Calculated properties

DFT-r2SCAN run on α-quartz SiO2 (P3221), interstitial O, charge 0, atom: O with 1 O at 1.48 Å and 1 Si at 1.66 Å, part of the defect finished: ground-state partial charge on oxygen from Bader analysis = -0.80 e, Bader charge difference Δq of O (defective minus pristine crystal) = 0.82 e
r2SCAN on r2SCAN+rVV10 geometries run on amorphous HfO2 with 6.7 OH per nm², surface O atom (bonded to O and 3 Hf; 4.6 Å below the adsorbate-free surface's top heavy atom; one of 2 alike) beside reacted XeF2 (split into Xe (with no bond to the surface) and 2 × F (on Hf)), coverage 0.84 per nm² (remark: one small patch, and a learned potential made the glass; other products may be lower) finished: Bader effective charge of oxygen in the ground state = -0.68 e, initial-state O 1s CLS range over like atoms (max − min) = 0.29 eV
r2SCAN on r2SCAN+rVV10 geometries run on hydroxylated α-Al2O3(0001), with 15.3 bridging OH per nm², O atom (in a molecule with no bond to the surface; bonded to H and C; donating an H bond to O) of intact adsorbed acetic acid, coverage 0.73 per nm² finished: Bader effective charge of oxygen in the ground state = -1.28 e, Bader charge of O with the core hole (hole charge included) = -0.74 e, adsorbate's uptake of Bader electrons in response to core ionisation (overstates the charge transfer) = 0.12
DFT-r2SCAN run on InGaZnO4 (P2/m), W on In's site next to Zn on Ga's site, Ga and Zn ordered in rows, charge +2, on the In site with 6 O at 2.15 to 2.21 Å finished: Bader effective charge of an individual O atom at a distance of 0.8 Å from the defect center = -1.14 e, Bader effective charge of an individual Zn atom at a distance of 1.8 Å from the defect center = 1.34 e, Bader effective charge of an individual O atom at a distance of 2.1 Å from the defect center = -1.28 e, Bader effective charge of an individual O atom at a distance of 2.3 Å from the defect center = -1.21 e, Bader effective charge of an individual O atom at a distance of 2.4 Å from the defect center = -1.25 e, Bader effective charge of an individual Zn atom at a distance of 2.9 Å from the defect center = 1.34 e